Simulation summary

Calculations on the Br + Bi system (two neutral atoms in free space) (lowest electronic state found, unrestricted calculation) with scalar-relativistic r2SCAN yield a net number of unpaired spins (0.35 Å apart) of 2, a net number of unpaired spins (0.4 Å apart) of 4, a net number of unpaired spins (0.45 Å apart) of 4, a net number of unpaired spins (0.5 Å apart) of 4, a net number of unpaired spins (0.6 Å apart) of 4 and a net number of unpaired spins (0.7 Å apart) of 2.